First-principles data

RbCeNbO5 (space group C2/c) by r²SCAN shifted to the HSE06 gap -> refractive index (589 nm, nearly ⊥ bc plane) 1.84, refractive index nb at 589 nm 1.90, n(589 nm) at 5° from c 2.01
ordered SiSe0.5S1.5 (space group Cm, No. 8) by DFT-HSE06 -> calculated band-gap energy 3.49 eV
zinc monoxide by DFT-HSE06 -> calculated band-gap energy 2.53 eV [experiment: band gap 3.44 eV (0 K, direct)]
Y3RuZn (space group Fmmm, No. 69) by DFT-r2SCAN -> absolute value of eQV_zz/h at the zinc nucleus 0.863 MHz, highest ν_NQR(Zn) 0.233 MHz
YPSe2S2 (space group P-1) by r²SCAN+rVV10 -> NN P–S separation 2.07 Å, NN P–Se separation 2.16 Å, NN Y–S separation 2.80 Å
Ba2YTiO6 (space group Fm-3m, No. 225) by DFT-r2SCAN -> C11 265 GPa, C12 75.4 GPa, C44 59.3 GPa
C30H28N6NiO4S2 (space group P-1, No. 2) by r²SCAN+rVV10 -> me* at 5° from a 2.3 m₀, me* at 13° from the (010) plane normal 17 m₀
CsBeP (space group C2/m, No. 12) by r²SCAN+rVV10 shifted to the HSE06 gap -> n(589 nm) at 30° from c 2.25, index of refraction at 47° to the a-axis for a wavelength of 589 nm 2.66, refractive index nb at 589 nm 2.83